Calculated properties

With r2SCAN meta-GGA, we obtain for Ge4 Ir3 Mg2 Pt1 in P-4m2, #115 (remark: metallic, and in good metals electrons carry most of the heat) a bulk over shear modulus of 4.40, a longitudinal sound speed of 4.32 km/s, a transverse sound speed of 1.80 km/s, a mean sound speed of 2.04 km/s, a Debye temperature of 236 K and a minimum lattice thermal conductivity of 0.67 W/(m K).